Computed values

When P on Ta's site at the 1/2⟨111⟩ edge dislocation in Ta (space group Im-3m) (Burgers vector 1/2⟨111⟩, line along ⟨112⟩, glide plane (110), one defect per 8.0 Å of line) is calculated with GGA-PBEsol, the P nearest-neighbour distance at the dislocation core is 2.46 Å, the Löwdin atomic charge of P at the dislocation core is -0.08 e, the core-centre distance of the minimum-energy site is 1.2 Å and the excess Voronoi volume of its most stable site in the clean dislocation core is -3.2 %.

We ran r²SCAN on substitutional P on the N site at a pure-screw threading dislocation (b = c) in GaN (space group P63mc) (Burgers vector [0001], line along [0001], lowest core structure found, one defect per 10.4 Å of line) and found that its distance between P and its closest neighboring atom at the core, charge +2 is 1.63 Å, its Loewdin partial charge of the phosphorus atom at the dislocation core, for overall defect charge +2 is 1.06 e, its distance of the lowest-energy site from the dislocation core centre, charge state +2 is 0.9 Å and its percentage excess in Voronoi volume, in the pristine core, at its preferred site in charge state +2 is -11.1 %.

When substitutional P (W site) at the mixed-character 1/2⟨111⟩ dislocation with 71° between line and Burgers vector in W (space group Im-3m) (Burgers vector 1/2⟨111⟩, line along ⟨111⟩, glide plane (110), one defect per 8.2 Å of line) is calculated with GGA-PBEsol, the P nearest-neighbour distance at the dislocation core is 2.38 Å, the Löwdin atomic charge of P at the dislocation core is -0.04 e, the core-centre distance of the minimum-energy site is 1.3 Å and the excess Voronoi volume of its most stable site in the clean dislocation core is -3.1 %.

We ran r²SCAN on P_Si at the Si core of the basal-plane 30° Shockley partial dislocation in SiC (space group P63mc) (4H polytype, Burgers vector 1/3⟨1-100⟩, line along ⟨11-20⟩, glide plane (0001), core structure: glide set, with its core atoms paired along the line, one defect per 12.3 Å of line) and found that its d_NN(P), bulk, q = +1 is 1.82 Å and its Löwdin partial charge of P in the bulk for the +1 charge state is 1.30 e.